When BaPt₂S₃ (P4₁2₁2) is calculated with r2SCAN, the bulk modulus K is 72 GPa.